First-principles data

abstraction reaction RhH(CO)₄ + Cl → Rh(CO)₄ + HCl in the gas phase | CCSD(T)//ωB97X-D3(BJ) (remark: the same calculation in ωB97M-V missed its lab check on activation energies; its basis overbinds saddles with such heavy atoms, so the barrier is probably too low) | Δ‡H at 298 K (doublet PES, referenced to separated reactants) -56.4 kJ mol⁻¹
extra O atom at an interstitial site near the amorphous Al₂O₃/amorphous InGaZnO₄ interface, 4.1 Å into the amorphous InGaZnO4 from interface 2, bonded to 1 Ga + 1 O + 1 Zn at charge 0, bonded to 1 Al + 2 In + 1 Zn at charge -2 | r2SCAN (remark: one site in one model; includes a wider rearrangement of the stack; not converged with the cell's size; its depth differs with its charge; the same calculation in HSE06 missed its lab check) | defect level (0/-2) above EV of a-InGaZnO₄ 0.53 eV
amorphous form of Ga₂O₃, O atom (bonded to 3 Ga; 1.94 Å from the defect) at interstitial H (charge +1; as a hydroxyl; nearest metals Ga at 2.3 Å, Ga at 2.4 Å, Ga at 2.7 Å, Ga at 2.7 Å and Ga at 3.0 Å) | r2SCAN (remark: not checked against measurements; a learned potential made the glass; without the cell's charged background, about 0.2 eV higher per unit of positive charge; with the core hole its sign may differ) | initial-state chemical shift of the O 1s binding energy from its mean in the defect-free film 0.15 eV | O 1s BE shift (initial state only, same atom, defective minus pristine) 0.23 eV
Ti₅Si₃ (P6₃/mcm, no. 193), vacancy-mediated Bi diffusion, substitutional on the Ti site, paired with V_Ti | optB86b-vdW on r²SCAN geometries (remark: the same calculation in r2SCAN missed its lab check) | Ea for diffusion at constant cv 2.01 eV
a shorted capacitor of polar (Pca21) Hf0.5Zr0.5O2 (001) on Ti-ended TiN(111) and under RuAl(110), 8 cation planes thick, ordered alloy, rock-salt TiN and CsCl-type RuAl strained to fit the film, abrupt single-domain model, polarization counted from cubic fluorite, polarized away from the top interface, planes counted from the interface that the polarization points away from | r²SCAN+rVV10 (remark: not checked against measurements; the film became distorted at an interface) | avg. cation Bader charge, cation plane no. 1 2.47 e | avg. cation Bader charge, cation plane no. 2 2.67 e | avg. cation Bader charge, cation plane no. 3 2.67 e | avg. cation Bader charge, cation plane no. 4 2.67 e | avg. cation Bader charge, cation plane no. 5 2.67 e | avg. cation Bader charge, cation plane no. 6 2.64 e
adsorbate-free Cu (100) facet, C atom (in C6H18N3Ti; bonded to 3 H and N; one of 6 alike) of the adsorbed product of the step Ti(NMe2)4 → Ti(NMe2)3* + NMe2*, surface coverage 0.99 nm⁻² | r²SCAN ΔSCF on r²SCAN+rVV10 geometries (remark: not checked against measurements; the product may have lower forms; the hole is probably overscreened in this small cell; a charge-transfer final state, so the main line may lie higher) | core-level C 1s binding-energy shift (relative to C bonded to 3 H and N in gaseous Ti(NMe2)4, a mean over 8 such atoms, after adding the adsorbate-free surface's work function) 0.01 eV | final-state (screening) part of the C 1s shift (relative to C bonded to 3 H and N in gaseous Ti(NMe2)4, a mean over 8 such atoms, after adding the adsorbate-free surface's work function) -1.49 eV
Al(N(CH₃)₂)2F surface species on the Al-terminated (101̄1) facet of Ni₂Al₃ | detailed balance with unit sticking on RPBE//rev-vdW-DF2 (remark: the same calculation in rev-vdW-DF2 missed its lab check on binding energies) | log10(k_des/s⁻¹) at 200 °C 0.3 | log10(k_des/s⁻¹) at 300 °C 3.7 | log10(k_des/s⁻¹) at 400 °C 6.0
2H-AlN, complex of Ca replacing Al and B replacing Al, charge 0, spin 1/2, about Cs symmetry, nucleus: Ca with 4 N at 2.19 to 2.26 Å, part of the defect, 3.0 Å from the atom with the most spin | PBEsol on HSE06 geometries | CQ(⁴³Ca) -1.76 MHz | spin-up minus spin-down electron count in the atom's Voronoi cell 0.001 electrons
β-Si3N4(0001) with 6.0 Si-H and 6.0 NH per nm², surface Si atom (bonded to 3 N, and to O of the adsorbate; 0.2 Å below the adsorbate-free surface's top heavy atom) beside reacted O2 (turned into HO2 (with H from the slab, on Si)), surface coverage 0.67 nm⁻² | r²SCAN+rVV10 (remark: other products may be lower) | minimum Si–N bond length 1.70 angstrom | maximum Si–N bond length 1.74 angstrom | d(Si–O_ads) 1.67 angstrom
clean Ge(001)-2×1, band of the Ge-H stretch of GeH bonded to three Ge (one mode per cell) at the reacting site after the step GeH4(g) → GeH3* + H* (at the two atoms of one dimer (bare Ge and bare Ge)), 2.6 nm² cell | rev-vdW-DF2 (remark: not checked against measurements; the product may have lower forms) | infrared intensity I⊥ (per cell, field perpendicular to the surface plane) 20 km/mol
transition-state structure for H diffusing into CoSi₂(110) (Co/Si termination), 8 H adatoms per cell (9.9 per nm²), the least tightly bound one between its lowest-energy adsorbed and absorbed (up to 2.15 Å deep) states, the rest staying on the surface | rev-vdW-DF2 (remark: the saddle leads to a state with another adatom moved) | maximum host-atom displacement induced by all H atoms in the cell 0.38 angstrom | substrate deformation energy per supercell caused by all its H atoms 0.55 eV
adsorbate-free Al (111) facet, Si atom (bonded to 4 O) of intact adsorbed Si(OEt)4, surface coverage 0.91 nm⁻² | PBEsol ΔSCF on r²SCAN+rVV10 geometries (remark: not checked against measurements; the hole is probably overscreened in this small cell) | core-level Si 2p3/2 binding-energy shift (relative to Si bonded to 4 O in gaseous Si(OEt)4, after adding the adsorbate-free surface's work function) 0.25 eV
diffusion of the pair of substitutional Cl and a vacancy on Si sites in bulk tetragonal WSi2 | PBEsol (remark: the same calculation in r2SCAN missed its lab check) | barrier to migration 1.37 eV
HCHO on C₆H₆/Mo(110) at a precoverage of 1.7 C₆H₆/nm², A = 1.75 nm² | optB88-vdW//rev-vdW-DF2 (remark: the same calculation in rev-vdW-DF2 missed its lab check on clean surfaces) | E_ads (negative if bound) -2.35 eV
TaSi₂ (P6₂22, no. 180), vacancy-mediated vanadium diffusion, substitutional on the Ta site, paired with V_Ta | RPBE on r²SCAN geometries (remark: not checked against measurements) | solute–vacancy binding enthalpy at 0 K (positive when the pair is bound) 0.06 eV
amorphous In-Zn-O with In:Zn = 2:1, O atom (bonded to 1 In and 3 Zn; 2.74 Å from the defect) at interstitial H (charge -1; as H on metal; nearest metals In at 1.9 Å, In at 2.0 Å, In at 2.2 Å, In at 3.0 Å and Zn at 3.3 Å) | HSE06 on r²SCAN geometries (remark: such values missed their lab check; a learned potential made the glass; usually not the lowest form at this charge; includes a lasting rearrangement of the glass) | electric quadrupole coupling constant C_Q of the O-17 nucleus -2.04 MHz